{"compound": "4H-silicon carbide", "space_group": "P63mc", "system": "pair made of an O atom occupying a C lattice site and an O atom occupying a C lattice site (O_C–O_C), 4H polytype, charge +1, spin 1/2, on the hexagonal site of C and the hexagonal site of C, about C1 symmetry, nucleus: C with 4 Si at 1.87 to 1.89 Å, 1.87 Å from the atom with the most spin", "method": "HSE06", "remark": "this charge is never the stable one", "isotropic HFCC for ¹³C [MHz]": 35.9, "axial component b of the carbon-13 hyperfine tensor (A∥ = a + 2b) [MHz]": 5.63, "∫(ρ↑ − ρ↓) dV over the atom's Voronoi cell [electrons]": 0.066, "Ns↑ − Ns↓ in the atom's PAW sphere [electrons]": 0.006, "PAW-sphere p spin population of the atom [electrons]": 0.025}
{"compound": "amorphous In-Ga-Zn-O (In:Ga:Zn = 2:1:2)", "system": "In atom (neighbours O at 2.10, 2.12, 2.20, 2.21, 2.24 and 2.35 Å; nearest metal In at 3.14 Å; 2.74 Å from the defect) at interstitial H (charge +1; as a hydroxyl; nearest metals In at 2.5 Å, Ga at 2.7 Å, In at 2.7 Å, In at 2.9 Å and Ga at 2.9 Å)", "method": "HSE06 on r2SCAN geometries", "remark": "such values missed their lab check, which had only other elements; a learned potential made the glass", "¹¹⁵In NQCC (C_Q) [MHz]": 183, "asymmetry parameter of the nuclear quadrupole interaction": 0.34}
{"compound": "bare monoclinic-phase ZrO2 (-111) substrate", "system": "Cl atom (bonded to Hf, and to 2 Zr of the surface) of intact adsorbed HfCl4, coverage 0.75 per nm²", "method": "r2SCAN ΔSCF on r2SCAN+rVV10 geometries", "remark": "its lab check passed, but had no case like this; partly dissociated, with a bond stretched by over 18%", "Cl 2p3/2 core-electron binding energy (CEBE) from the adsorbate-free substrate's vacuum level on a scale anchored to one measured line [eV]": 203.63}
{"compound": "the reaction Mo(Cp)* + H* → Mo* + CpH* on Mo(321)", "method": "optB88-vdW//rev-vdW-DF2", "remark": "this method puts whole depositions too far uphill", "reaction energy with each species adsorbed separately [eV]": 0.75}
{"compound": "β-silicon nitride", "space_group": "P63/m", "system": "P atom occupying a Si lattice site (P_Si), charge 0, spin 1/2, about C1 symmetry, nucleus: Si with 4 N at 1.73 Å, 4.9 Å from the atom with the most spin", "method": "PBEsol on HSE06 geometries", "remark": "this charge is never the stable one", "∫(ρ↑ − ρ↓) dV over the atom's Voronoi cell [electrons]": 0.011}
{"compound": "InGaZnO4", "space_group": "P2/m", "system": "N on O's site next to a vacancy of In, Ga and Zn ordered in rows, charge +4, C1 symmetry, local vibrational mode: the 2nd highest of 5", "method": "r2SCAN", "remark": "the structure may be metastable in r2SCAN", "fraction of the mode's kinetic energy localized on the defect's N atom": 0.58, "squared amplitude of the normalised mass-weighted eigenvector on one O atom at a distance of 1.24 Å from the defect N": 0.25, "squared amplitude of the normalised mass-weighted eigenvector on one O atom at a distance of 1.23 Å from the defect N": 0.14}
{"compound": "bimolecular gas-phase insertion step SiF2 + MoOF4 → MoO(SiF3)F3", "method": "ωB97M-V//ωB97X-D3(BJ)", "remark": "this method missed its lab check on transition metals' reaction enthalpies", "heat of reaction ΔH at 298 K [kJ mol⁻¹]": -166.5, "ΔrG(100 °C, 1 bar) [kJ mol⁻¹]": -108.6, "ΔrG(200 °C, 1 bar) [kJ mol⁻¹]": -92.5, "ΔrG(300 °C, 1 bar) [kJ mol⁻¹]": -76.4, "ΔrG(400 °C, 1 bar) [kJ mol⁻¹]": -60.4}
{"compound": "gaseous IrH3⁺", "system": "doublet, cation of: iridium trihydride", "method": "ωB97X-D3(BJ)", "harmonic vibrational frequency of mode 1 of 6 (ascending order) [cm⁻¹]": 560, "harmonic vibrational frequency of mode 2 of 6 (ascending order) [cm⁻¹]": 652, "harmonic vibrational frequency of mode 3 of 6 (ascending order) [cm⁻¹]": 928, "harmonic vibrational frequency of mode 4 of 6 (ascending order) [cm⁻¹]": 2444, "harmonic vibrational frequency of mode 5 of 6 (ascending order) [cm⁻¹]": 2468, "harmonic vibrational frequency of mode 6 of 6 (ascending order) [cm⁻¹]": 2482}